ωB97M-V/SMD//B3LYP-D4 gives the aqueous cleavage of the Si-H bond of Si(OSiH3)3-H (a cluster model of silicon's native oxide) by water (helped by NH3) (3 further explicit waters, etchant at 1 mol/L, associative path) (remark: this method missed its lab check) a gas-phase electronic part of the Gibbs energy barrier at 25 °C of 6.3 kJ/mol, a continuum solvation part of the Gibbs energy barrier at 25 °C of 9.1 kJ/mol, a zero-point part of the Gibbs energy barrier at 25 °C of 2.0 kJ/mol, a thermal enthalpy part of the Gibbs energy barrier at 25 °C of -4.7 kJ/mol and an entropic (-TΔS) part of the Gibbs energy barrier at 25 °C of 69.6 kJ/mol.
r2SCAN meta-GGA gives copper on a lattice site (Cu_W) in tungsten (W) (remark: the same calculation in PBEsol missed its lab check) a relaxation volume of -3.0 Å³, a slope of the formation energy with tensile biaxial strain in the (110) plane of 72 meV/% and a slope of the formation energy with tensile strain under uniaxial stress along [100] of 28 meV/%.
r²SCAN on r²SCAN+rVV10 geometries predicts that a C atom (in CH3; bonded to 3 H, and to Al and 2 Ru of the surface) of reacted GaMe3 (split into CH3Ga (on Ru), CH3 (on Ru) and CH3 (on Al and Ru)) on clean RuAl(110) (coverage 1.00 per nm²) (remark: other products may be lower) has a Bader charge of C (ground state) of -0.65 e, a Bader charge of C (with the core hole, counting its charge) of -1.29 e and an adsorbate's gain of Bader electrons with the core hole (which overstates the charge transfer) of 0.64.
rev-vdW-DF2//r²SCAN+rVV10 gives the reaction Mo(NMe2)4 → C8H23MoN4* + H* (by C-H scission; Mo(NMe2)4 = tetrakis(dimethylamido)molybdenum) on Ru (0001), bare (1.01 nm² cell) (remark: not checked against measurements) a reaction energy (from the separated reactants to the adsorbed products) of -4.32 eV.
DD-r²SCAN gives a defect pair of a fluorine dopant on an oxygen site and a fluorine dopant on an oxygen site (F_O–F_O) in C-type yttrium(III) oxide (in its lowest form at each charge) (remark: not checked against measurements) a lowest principal value of the elastic dipole (positive if it expands the crystal) (charge 0) of 3.6 eV, a middle principal value of the elastic dipole (positive if it expands the crystal) (charge 0) of 5.2 eV and a highest principal value of the elastic dipole (positive if it expands the crystal) (charge 0) of 6.1 eV.
rev-vdW-DF2 with HSE06 band edges gives a magnesium dopant on an aluminum site (Mg_Al) in CuAu-ordered GaAlAs2 (an ordered alloy, with the pure elements as reservoirs) (remark: not checked against measurements) a formation energy with Fermi level in mid gap of 0.36 eV and a most stable charge with Fermi level in mid gap of -1 e.
r2SCAN meta-GGA gives Si3Ge (P-4m2) with N on 4.17% of the Si sites (1.5×10²¹ cm⁻³) (ordered alloy, periodic array of neutral dopants, site beside 4 Si, at the undoped r2SCAN lattice, site symmetry m, no spin-orbit coupling) (remark: not checked against measurements; another form is close in energy, and other methods may prefer it) a share of the conduction band edge on N of 0.1 % and a spin splitting of the conduction band edge (minority minus majority) of 0.021 eV.
HSE06 on r²SCAN geometries predicts that 3C-SiC (F-43m) with As on 3.12% of the C sites (1.5×10²¹ cm⁻³) (periodic array of neutral dopants, at the undoped r2SCAN lattice, no spin-orbit coupling) (remark: this method missed its lab check) has a calculated change in the band gap on doping (between the host-like band edges) of -0.206 eV.
DFT (PBEsol) predicts that HfO2 (polar orthorhombic Pca2₁) doped with Al on 12.5% of the cation sublattice and charge-balanced by vacancies on 3.12% of O sites (stress-free, one quasi-random Hf28Al4O62 cell, uniform polarization reversal with oxygen crossing the cation planes, through Pbcm) (remark: the same calculation in r2SCAN+rVV10 missed its lab check; a more distorted form of the stress-free polar phase is lower; real films switch at far lower fields) has an intrinsic coercive field from the path's steepest slope (forward) of 18.8 MV/cm and an intrinsic coercive field from the path's steepest slope (backward) of 17.2 MV/cm.
harmonic transition-state theory on optB88-vdW//rev-vdW-DF2 gives the reaction SiBr* → Br* + Si* on Mo/Si-terminated tetragonal MoSi2(110) (remark: the same calculation in rev-vdW-DF2 missed its lab check on barriers) a log10 of the forward rate constant in s⁻¹ (200 °C) of 12.2, a log10 of the forward rate constant in s⁻¹ (300 °C) of 12.3, a log10 of the forward rate constant in s⁻¹ (400 °C) of 12.3 and a log10 of the backward rate constant in s⁻¹ (300 °C, per site at unit coverages) of 8.3.
PBE0-D3(BJ)//ωB97X-D3(BJ) gives the electron-induced dipolar dissociation of gaseous RhOBr into O⁻ and RhBr⁺ (remark: not checked against measurements) a thermochemical threshold energy at 0 K of 10.97 eV.
r2SCAN meta-GGA predicts that the 12 O atoms (those within 4 Å of the defect) at an O vacancy holding one H (charge +1; as H on metal; the missing O was bonded to 2 In and 2 Ga; nearest metals Ga at 1.9 Å, In at 2.2 Å, Ga at 2.6 Å, In at 2.8 Å and In at 3.5 Å) in amorphous InGaZnO4 (cooled at 270 K/ps) (remark: not checked against measurements; a learned potential made the glass; without the cell's charged background, about 0.2 eV higher per unit of positive charge) has a mean initial-state O 1s binding-energy shift (relative to the same atoms without the defect) of -0.02 eV.
PBEsol on HSE06 geometries gives the aluminum self-interstitial (Al_i) in aluminum nitride (AlN) (charge 0, spin 1/2, about Cs symmetry, nucleus: N with 4 Al at 1.87 to 1.89 Å, 1.89 Å from the atom with the most spin) an isotropic ¹⁴N hyperfine coupling a of 25.0 MHz, an axial ¹⁴N hyperfine coupling b (A∥ = a + 2b) of 1.73 MHz, a quadrupole coupling eQVzz/h of ¹⁴N of 0.41 MHz and a net spin on the atom (in its Voronoi cell) of 0.048 electrons.
HSE06 hybrid DFT gives a •N≡Ga2Al center near the Si3N4 interface with polar Al0.25Ga0.75N surfaces (0.9 Å into the Al0.25Ga0.75N from interface 2, the N face, (000-1), of Al0.25Ga0.75N against Si3N4, total charge 0, reaction: N• + H2 → N-H + H) (remark: one path at one site in one model; the released atom ends up bonded, not free; an end point may not be fully relaxed; more than one step, with one saddle converged; the path dips below its end; not checked against measurements) a reverse barrier of 0.92 eV.
r2SCAN meta-GGA gives an O atom (bonded to 1 In and 3 Ga; 2.55 Å from the defect) at interstitial H (charge -1; as a hydroxyl; nearest metals Ga at 2.3 Å, Ga at 2.4 Å, In at 2.6 Å, Ga at 2.8 Å and Ga at 3.0 Å) in amorphous In-Ga oxide (In:Ga = 1:5) (remark: such values missed their lab check; a learned potential made the glass; metals trap two of the electrons, and in HSE06 such forms are almost never as stable as charge +1) a quadrupole coupling C_Q of ¹⁷O of -2.62 MHz and a field-gradient asymmetry η of 0.87.
harmonic transition-state theory on optB88-vdW//rev-vdW-DF2 gives the elementary step Si2H6(ads) + Cl(ads) → SiH3SiH2(ads) + HCl(ads) on the Si-terminated (10-12) surface of TaSi2 (remark: the same calculation in rev-vdW-DF2 missed its lab check on barriers; an adsorbate has partly split; a lower path, on which other bonds change too, may exist) a log10 of the forward rate constant in s⁻¹ (200 °C, per site at unit coverages) of -6.2, a log10 of the forward rate constant in s⁻¹ (300 °C, per site at unit coverages) of -2.5 and a log10 of the forward rate constant in s⁻¹ (400 °C, per site at unit coverages) of 0.1.